* a Ge vacancy near the interface of SiO2 on Si0.5Ge0.5(001) strained to Si, 3.3 Å into the Si0.5Ge0.5 from interface 2, at a site bonded to 2 Ge + 2 Si: r²SCAN (remark: one site in one model; one charge is only metastable; a nearby site is lower; a lower state of another sort isn't counted; includes a wider rearrangement of the stack; its rebonding leaves an atom further out short of a bond; not converged with the cell's size; the same calculation in HSE06 missed its lab check) transition level above valence band of Si0.5Ge0.5 (-1/-2) 1.09 eV